Task: estimate the DFT (r2SCAN) result for wurtzite AlN with Be on 25% of the cation sites and Hf on 25% of the cation sites (stress-free, one quasi-random Al24Be12Hf12N48 cell, single domain) (remark: not checked against measurements).
Answer: piezoelectric constant e33 3.00 C/m², piezoelectric constant e31 -0.47 C/m², piezoelectric constant e15 0.01 C/m² and piezoelectric constant e31,f of a clamped film -1.95 C/m²

Task: estimate the DFT (PBEsol) result for Pca2₁ ZrO2 with 3.12% Ba on cation sites, compensated by vacancies on 1.56% of O sites (single-domain (111) epitaxial film at -1% in-plane biaxial strain, single Zr31BaO63 SQS, 1 ∥ long axis, 3 ∥ polarization defined relative to the fluorite phase) (remark: not checked against measurements).
Answer: piezoelectric constant e33 -1.83 C/m², piezoelectric constant e31 -1.35 C/m², piezoelectric constant e32 -2.05 C/m², piezoelectric constant e15 -0.21 C/m² and piezoelectric constant e24 0.70 C/m²

Q: What does DFT (PBEsol) give for Pca2₁ ZrO2 with 6.25% Lu on cation sites, compensated by vacancies on 1.56% of O sites (single-domain (001) epitaxial film at -2% in-plane biaxial strain, single Zr30Lu2O63 SQS, 1 ∥ long axis, 3 ∥ polarization defined relative to the fluorite phase) (remark: not checked against measurements; functionals disagree widely)?
A: The piezoelectric constant e33 is -0.74 C/m².

Task: estimate the r²SCAN+rVV10 result for polar o-HfO2 co-doped on the cation sublattice with Sc (6.25%) and W (3.12%) (fully relaxed (zero stress), one Hf29Sc2WO64 SQS realization, single ferroelectric domain, Voigt axes 1 ∥ long lattice vector and 3 ∥ P counted from fluorite) (remark: not checked against measurements).
Answer: piezoelectric constant e33 -1.44 C/m², piezoelectric constant e31 -1.83 C/m², piezoelectric constant e32 -1.53 C/m², piezoelectric constant e15 -0.28 C/m² and piezoelectric constant e24 0.64 C/m²

Q: What does DFT (PBEsol) give for Ga0.75Sc0.25N (wurtzite), In content 4.17% of cation sites (zero stress, single Ga34Sc12In2N48 SQS, monodomain state) (remark: not checked against measurements)?
A: The piezoelectric constant e33 is 1.48 C/m², the piezoelectric constant e31 is -0.51 C/m², the piezoelectric constant e15 is -0.28 C/m² and the piezoelectric constant e31,f of a clamped film is -1.19 C/m².

Task: estimate the hybrid DFT (HSE06) result for polar orthorhombic (Pca21) ZrO2 with Sc on 6.25% of the cation sites, compensating vacancies on 1.56% of the O sites and uncompensated vacancies on 1.56% of the O sites (stress-free, one quasi-random Zr30Sc2O62 cell, single domain, axis 1 the long one and 3 along the polarization as counted from fluorite) (remark: not checked against measurements).
Answer: piezoelectric constant e33 -1.29 C/m², piezoelectric constant e31 -1.51 C/m², piezoelectric constant e32 -1.47 C/m², piezoelectric constant e15 -0.22 C/m² and piezoelectric constant e24 0.67 C/m²

Q: What does DFT (LDA) give for wurtzite GaN with Dy on 4.17% of the cation sites (stress-free, one quasi-random Ga46Dy2N48 cell, single domain) (remark: not checked against measurements)?
A: The piezoelectric constant e33 is 0.91 C/m², the piezoelectric constant e31 is -0.48 C/m², the piezoelectric constant e15 is -0.33 C/m² and the piezoelectric constant e31,f of a clamped film is -0.74 C/m².

Task: estimate the r²SCAN+rVV10 result for wurtzite AlN with Zn on 8.33% of the cation sites and Hf on 8.33% of the cation sites ((0001) film at +2% biaxial strain, one quasi-random Al40Zn4Hf4N48 cell, single domain) (remark: not checked against measurements).
Answer: piezoelectric constant e33 2.23 C/m², piezoelectric constant e31 -0.54 C/m², piezoelectric constant e15 -0.18 C/m² and piezoelectric constant e31,f of a clamped film -1.48 C/m²

Q: What does DFT (PBEsol) give for Pca2₁ HfO2 with 9.38% Pb on cation sites, compensated by vacancies on 4.69% of O sites (fully relaxed (zero stress), one Hf29Pb3O61 SQS realization, single ferroelectric domain, Voigt axes 1 ∥ long lattice vector and 3 ∥ P counted from fluorite) (remark: not checked against measurements)?
A: The piezoelectric constant e33 is -1.54 C/m², the piezoelectric constant e31 is -1.96 C/m², the piezoelectric constant e32 is -2.06 C/m², the piezoelectric constant e15 is -0.32 C/m² and the piezoelectric constant e24 is 0.52 C/m².

Q: What does DFT (r2SCAN) give for wurtzite GaN with In on 33.3% of the cation sites ((0001) film at +3% biaxial strain, one quasi-random Ga32In16N48 cell, single domain) (remark: not checked against measurements)?
A: The piezoelectric constant e33 is 1.35 C/m², the piezoelectric constant e31 is -0.20 C/m², the piezoelectric constant e15 is -0.17 C/m² and the piezoelectric constant e31,f of a clamped film is -0.64 C/m².

Task: estimate the DFT (PBEsol) result for Pca2₁ HfO2 with 6.25% Y on cation sites, compensated by vacancies on 1.56% of O sites (single-domain (001) epitaxial film at -3% in-plane biaxial strain, single Hf30Y2O63 SQS, 1 ∥ long axis, 3 ∥ polarization defined relative to the fluorite phase) (remark: not checked against measurements; functionals disagree widely).
Answer: piezoelectric constant e33 -0.48 C/m²

Task: estimate the DFT (LDA) result for Pca2₁ HfO2 with 3.12% Be on cation sites, compensated by vacancies on 1.56% of O sites (single-domain (001) epitaxial film at -2% in-plane biaxial strain, single Hf31BeO63 SQS, 1 ∥ long axis, 3 ∥ polarization defined relative to the fluorite phase) (remark: not checked against measurements).
Answer: piezoelectric constant e33 -1.36 C/m², piezoelectric constant e31 -0.58 C/m², piezoelectric constant e32 -1.66 C/m², piezoelectric constant e15 0.17 C/m² and piezoelectric constant e24 0.89 C/m²